Simulation summary

Q: What does MACE-MPA-0 (machine-learned potential) give for rhombohedral Al2LaO6Y in R32 (remark: doubtful: the cell and its end members may not have kept one structure)?
A: The energy of mixing from LaAlO3 and YAlO3 in the R-3c structure is 8.203 meV/atom.